First-principles data

formula	space group	case	theory	elastic strain energy [meV/atom]	direction-averaged in-plane stress σip (positive for tension) [GPa]
Pb3S2Se	C2/c	-0.8% biaxial strain in the (001) plane	DFT (PBEsol)	0.856	-0.644
RuGa2	Fddd	-2% biaxial strain in the (100) plane	DFT (r2SCAN)	13.96	-8.266